First-principles data

Calculations on O$_{8}$Ru$_{3}$Sr$_{2}$ in C2/m with DFT-r2SCAN yield a bulk modulus of 127 GPa.

With DFT-r2SCAN, we obtain for MgNiTb in Cmcm a bulk modulus of 60 GPa.

With r2SCAN+rVV10, we obtain for B$_{2}$Lu$_{2}$Na$_{2}$O$_{10}$Te in P2$_{1}$/c a bulk modulus of 117 GPa.

Calculations on pyrochlore O$_{7}$Pb$_{2}$Ta$_{2}$ with DFT-r2SCAN yield a bulk modulus of 173 GPa.

Calculations on Fe$_{2}$O$_{11}$V$_{3}$Zn in P$\bar{1}$ with r2SCAN+U yield a bulk modulus of 101 GPa.

With DFT-r2SCAN, we obtain for AuNiZr in Pnma a bulk modulus of 165 GPa.

With DFT-r2SCAN, we obtain for CoPt$_{4}$ in I4/mmm a bulk modulus of 254 GPa.

With DFT-r2SCAN, we obtain for Ca$_{2}$CdO$_{4}$Sr in Cmmm a bulk modulus of 116 GPa.

With DFT-r2SCAN, we obtain for Ti3GaH in Pm-3m a bulk modulus of 133 GPa.

With DFT-r2SCAN, we obtain for TmPd5Si in P4/mmm a bulk modulus of 162 GPa.

With r2SCAN+rVV10, we obtain for Ba3Ta2S7 in I4/mmm a bulk modulus of 81 GPa.

With DFT-r2SCAN, we obtain for Br$_{4}$S$_{9}$V$_{4}$ in P4/nmm a bulk modulus of 11 GPa.

Calculations on CuFe$_{2}$O$_{12}$V$_{3}$ in P$\bar{1}$ with r2SCAN+U yield a bulk modulus of 78 GPa.

Calculations on AuBiO$_{3}$ in Pnma with r2SCAN+rVV10 yield a bulk modulus of 67 GPa.

With DFT-r2SCAN, we obtain for As$_{2}$FeTi$_{3}$ in Pmc2$_{1}$ a bulk modulus of 147 GPa.

Calculations on Al$_{2}$CaO$_{16}$Si$_{6}$ in P1 with DFT-r2SCAN yield a bulk modulus of 23 GPa.

With DFT-r2SCAN, we obtain for Sr2Au3Bi in Fmmm a bulk modulus of 51 GPa.

With r2SCAN+D4, we obtain for C$_{2}$Y$_{3}$ in P$\bar{3}$m1 a bulk modulus of 58 GPa.

With DFT-r2SCAN, we obtain for Ba$_{3}$NbO$_{15}$Ta$_{4}$ in P4/mbm a bulk modulus of 186 GPa.

Calculations on PdTa$_{4}$ in Fmmm with DFT-r2SCAN yield a bulk modulus of 206 GPa.

Calculations on Ca$_{4}$MnO$_{5}$ in R$\bar{3}$m with r2SCAN+U yield a bulk modulus of 124 GPa.

Calculations on Ca3WO6 in R-3 with r2SCAN+U yield a bulk modulus of 118 GPa.

Calculations on Mo$_{2}$O$_{11}$V$_{2}$ in R$\bar{3}$m with r2SCAN+U yield a bulk modulus of 58 GPa.

Calculations on Cu$_{2}$GeHgS$_{2}$Se$_{2}$ in C2 with r2SCAN+rVV10 yield a bulk modulus of 73 GPa.

With r2SCAN+rVV10, we obtain for Gd5Sb3 in P63/mcm a bulk modulus of 66 GPa.

With DFT-r2SCAN, we obtain for BaBi$_{3}$Fe$_{3}$O$_{12}$Ti in R3 a bulk modulus of 105 GPa.

With r2SCAN+rVV10, we obtain for VCl$_{3}$·6H$_{2}$O in P2$_{1}$/c a bulk modulus of 22 GPa.

With r2SCAN+rVV10, we obtain for Hf4ON in P21/c a bulk modulus of 192 GPa.

Calculations on AlCdCuTe$_{3}$ in C222$_{1}$ with r2SCAN+rVV10 yield a bulk modulus of 52 GPa.

Calculations on Y11Ir4Tl9 in Cmmm with DFT-r2SCAN yield a bulk modulus of 72 GPa.

With DFT-r2SCAN, we obtain for YRh3As2 in C2/m a bulk modulus of 170 GPa.

With r2SCAN+rVV10, we obtain for Al$_{3}$CdGaSb$_{4}$Se in R3m a bulk modulus of 56 GPa.